Calculated properties

| compound | space group | method | bulk modulus [GPa] |
|---|---|---|---|
| ordered SrZr0.5Ti0.5O3 | P4/mmm, #123 | SevenNet-l3i5 (machine-learned potential) | 160 |
| AlRu2W | Fm-3m, #225 | DFT-PBE | 258 |
| Sr2MoMnO6 | P4/mmm | PET-OMat-S (machine-learned potential) | 127 |
| BiPbAu2Ca4 | R-3m, #166 | PET-OMAD-S (machine-learned potential) | 41 |
| ZrSSe | P3m1, #156 | DFT (LDA) | 40 |
| NbHfN2 | P4/mmm, #123 | DFT-r2SCAN | 303 |
| ZrCe3O8 | P4/mmm, #123 | MACE-MPA-0+D3(BJ) (machine-learned potential) | 200 |
| ZnNi4Co2Fe | Pmm2, #25 | MACE-MPA-0 (machine-learned potential) | 181 |
| ordered TaMoSe3.5Te0.5 | P3m1, #156 | PBE+D3(BJ) | 52 |
| PtSi | Pm-3m, #221 | DFT-PBE | 185 |
| ordered Cd0.6Hg0.2Zn0.2S | Cm, #8 | Stillinger-Weber (force field) | 65 |
| AlInO3 | C2/m, #12 | MACE-MPA-0+D3(BJ) (machine-learned potential) | 149 |